Simulation summary

At the DFT-HSE06 level, sodium cyanamide (space group C2/m) (-1% biaxial strain in the (001) plane) (remark: doubtful: the differences between the cells may be largely numerical noise or rounding) shows a calculated E<sub>g</sub> (direct) of 4.427 eV. At the DFT-PBEsol level, GaBSb<sub>2</sub> (space group P-4m2) shows a G<sub>Hill</sub> of 43.88 GPa, an isotropic Young's modulus in the Voigt–Reuss–Hill (VRH) scheme of 109.5 GPa, an elastic stiffness constant C<sub>11</sub> of 132.7 GPa, an elastic stiffness constant C<sub>12</sub> of 29.55 GPa, an elastic stiffness constant C<sub>13</sub> of 50.03 GPa and an elastic stiffness constant C<sub>33</sub> of 126.6 GPa. At the LAK level, YScGaN<sub>3</sub> (space group Imm2) (at 10 GPa) shows a volume per atom of 11.7 Å3/atom. According to DFT-r2SCAN, Li<sub>2</sub>MnSiSe<sub>4</sub> (space group I-42m) (+1.5% biaxial strain in the (001) plane) has a max. atomic spin moment m<sub>s</sub> of 4.422 Bohr magnetons, a ΔE vs. the undeformed cell of 1.950 meV per atom and an avg. in-plane stress (+ = tension) of 0.860 GPa.